InAlP2 in P-4m2, no. 115
functional: vdW-DF2
volume: 24.7 Å³ per atom